Calculated properties

Crystal, Method, Result
Ir/Ru/Os(0001) surface (one Ir layer) with adsorbed oxygen, BEEF-vdW (Quantum ESPRESSO), E_ads(O) at 1/4 ML -1.27 eV; incremental adsorption energy of O from 1/4 to 1/2 ML coverage -0.982 eV; energy of adsorption of additional oxygen from 1/2 up to 1 monolayer coverage -0.0403 eV
"In substituting for Si in plane 5 (site 3, 4 Si neighbors) at the a-Ti0.50Si0.50/Si interface, sample 8", "PET-MAD (a learned potential, unrelaxed)", E_seg relative to the bulk 0.0553 eV
"B-doped a-Ti0.50(Si,Ge)0.50/Si0.5Ge0.5 contact sample 6 (dopant on Si site 1, plane 3, coordination: 2 Ge + 2 Si)", "r2SCAN (VASP, relaxed, k points: 4)", E_seg relative to the bulk -0.328 eV; ΔΦBn 0.326 eV; volume expansion caused by the dopant -13.1 Å^3
O adsorbed on monolayer W on Mo(110) under -2% strain, the mean of r2SCAN and BEEF-vdW, E_ads(O) at 1/4 ML -3.99 eV; incremental adsorption energy of O from 1/4 to 1/2 ML coverage -3.90 eV; energy of adsorption of additional oxygen from 1/2 up to 1 monolayer coverage -3.40 eV; work function change at 1/4 ML -0.07 eV; O–surface stretching frequency at 1/4 ML 519 cm-1; layer inversion energy for the two outermost layers under adsorbed oxygen -0.12 eV per atom
"Si hopping along O-Si⁴⁺-O at a Si(110)/SiO2 interface, model B (around 1: Si-O-Si 123° and 124°)", PET-MAD (a learned potential), energy of formation relative to the atom in the silicon crystal 4.05 eV; ΔE of the hop -0.0929 eV
atomic oxygen on the Ir monolayer supported on Pd/Cu(111) at a strain of +4.2%, RPA (GPAW), E_ads(O) at 1/4 ML -1.74 eV; incremental adsorption energy of O from 1/4 to 1/2 ML coverage -1.22 eV
Al(NH2) insertion step at the H3Ge–OH bond, "OrbMol (a learned potential, on PBE0 structures)", BE of the complex 25.92 kJ/mol; ΔE‡ for insertion -4.46 kJ/mol; overall reaction energy -221.38 kJ/mol
"a (10-14) grain boundary in Ru, second form, with S for its roomy atom", "r2SCAN (our DFT code, on a learned potential's structure)", RA 0.6453 fΩ m²